- La2VNiO6 in R-3, -0.5% biaxial strain in the (0001) plane: PET-OMat-S (machine-learned potential) (remark: not the ground state) volume 12.1 A^3/atom
- ordered Ge<sub>0.25</sub>Si<sub>0.75</sub> in P-4m2: HSE06@PBE calculated E<sub>gap</sub> 0.91 eV
- C<sub>10</sub>H<sub>8</sub>N<sub>2</sub>S<sub>2</sub> in P2<sub>1</sub>/c, at 4 gigapascals: vdW-DF-cx calculated E<sub>gap</sub> 2.39 eV
- Pb<sub>3</sub>CdSSe<sub>3</sub> in P4mm, biaxial ε<sub>∥</sub> = -0.5%, (001) plane: DFT (r2SCAN) volume 27.1 A^3/atom
- La<sub>4</sub>RhLi<sub>3</sub> in Pmm2: DFT-PBEsol θ<sub>D</sub> from the mean sound velocity 144.9 K
- YHg<sub>2</sub>Al<sub>2</sub> in I4/mmm: PBEsol+SOC near-Fermi-level density of states (DOS, window half-width ≈ 0.2 eV) 0.272 states/eV per atom
- Ti3MoSi4 in Pm: SevenNet-l3i5 (machine-learned potential) enthalpy of formation -0.71 eV atom⁻¹
- C<sub>18</sub>H<sub>10</sub>Cl<sub>2</sub>O<sub>2</sub>S<sub>2</sub> in P-1, at 3 gigapascals: mBJ (remark: doubtful) m<sub>e</sub>* 4.79 mₑ